gas-phase reaction SnMe3(SiMe3) → SnMe3 + SiMe3 by PBE0-D3(BJ) => interatomic distance from tin to the silicon atom of the leaving ligand in the reactant 2.577 Å, total Mayer-Wiberg bond order to the leaving ligand 0.89, relaxed bond force constant k_relaxed for the bond that dissociates 132 N/m, sum of Bader atomic charges over the leaving ligand in the reactant -0.01 e, unrelaxed electronic dissociation energy 283 kJ/mol